formula	space group	case	theory	remark	gallium-69 hyperfine parameter along the principal axis of weakest coupling [MHz]	middle principal value of A(⁶⁹Ga) by magnitude [MHz]	largest-magnitude principal value of the ⁶⁹Ga hyperfine tensor [MHz]
wurtzite GaN	P63mc	As on N's site next to Mn on Ga's site, charge 0, spin 2, about C3v symmetry, nucleus: Ga with 4 N at 1.92 to 1.99 Å, 2.8 Å from the atom with the most spin, mean of 3 alike	HSE06	the isotropic part lacks core polarization	3.68	4.20	5.90
beta-gallia	#12	point defect Mo_Ga, charge +2, spin 1/2, on the Ga site with 6 O at a mean 2.00 Å, about Cs symmetry, nucleus: Ga with 4 O at 1.81 to 1.89 Å, 3.37 Å from the atom with the most spin, mean of 2 alike	HSE06	the isotropic part lacks core polarization	63.3	63.7	74.8